- Pt4CuAl3 [P4/mmm], on the lattice of Ni4CuAl3: r2SCAN+rVV10 mean density of states in a window of roughly ±0.2 eV centred on E$_{F}$ 0.316 states/eV per atom
- orthorhombic Cu2GeSe3 [Imm2], +1% biaxial strain in the (010) plane, other dimensions held: LDA mean density of states in a window of roughly ±0.2 eV centred on E$_{F}$ 0.168 states/eV per atom
- SrMg$_{2}$InSn [#107], +1.8% shear strain between [110] and [001]: WC mean density of states in a window of roughly ±0.2 eV centred on E$_{F}$ 0.269 states/eV per atom
- Ti$_{3}$IrGa$_{5}$ [#189]: MS-PBEl mean density of states in a window of roughly ±0.2 eV centred on E$_{F}$ 0.617 states/eV per atom
- MoWAl [#42], on the lattice of TiWAl: HSE06 mean density of states in a window of roughly ±0.2 eV centred on E$_{F}$ 0.559 states/eV per atom
- ScV$_{2}$Ga$_{4}$ [#139]: r2SCAN+SOC mean density of states in a window of roughly ±0.2 eV centred on E$_{F}$ 0.461 states/eV per atom
- AuMgBi [#216], at 3 GPa: TASK mean density of states in a window of roughly ±0.2 eV centred on E$_{F}$ 0.120 states/eV per atom
- Nb$_{7}$Ge [#200]: BEEF-vdW mean density of states in a window of roughly ±0.2 eV centred on E$_{F}$ 0.884 states/eV per atom